* CuAlSeS (Cc): HSE06 calculated least direct gap 2.70 eV, calculated band gap with spin-orbit coupling 2.69 eV